amorphous ZrSiO4 with one added Co atom, charge -1 e, most stable site in each amorphous cell, cell-averaged by DFT-r2SCAN (remark: this method missed its lab check; a learned potential made the glass) => shortest Co–X distance (X = any atom) 1.88 Å
Au (Fm-3m), Co on Au's site at the 1/2⟨110⟩ 60° dislocation, Burgers vector 1/2⟨110⟩, line along ⟨110⟩, glide plane (111), one defect per 8.7 Å of line by DFT-PBEsol => Co nearest-neighbour distance in bulk 2.82 Å, Löwdin charge of Co in the bulk 0.26 e, m_Hirshfeld(Co) in the bulk 1.73 Bohr magnetons